First-principles data

Compound  Symmetry  Case  Method  Result
Mg2Sc2Pd  I4/mmm  (110) surface, 9.2 Å film  r²SCAN-L  calculated E_gap 0.00 eV
NbVMn2  P4/mmm  -  GGA-PBEsol  volume per atom 12.7 A^3/atom